First-principles data

When CaN6 (Fddd) is calculated with PBEsol, the bulk modulus is 50 GPa. Experiment gives it a bulk modulus of 31 GPa.
We ran PBEsol on Mg2AgAlS4 (I-42m) and found that its bulk modulus is 65 GPa.
We ran PET-MAD-S 1.6 (machine-learned potential) on LiRhSe2 (P-3m1) and found that its bulk modulus is 64 GPa.
We ran PET-OMat-S (machine-learned potential) on LaNi2GeSb (P4/nmm) and found that its bulk modulus is 103 GPa.